{"formula": "UAl₃", "sg": "Pm-3m", "xc": "HSEsol", "U spin moment [μB]": 2.38}